According to BEEF-vdW, AuSn5P4 in I4/mmm (remark: doubtful: it includes the strain energy of another functional's geometry) has an E_form of 0.02 eV/atom. According to PET-OMAD-S (machine-learned potential), YZrAs in P4/nmm, no. 129 has an E_form of -1.08 eV/atom.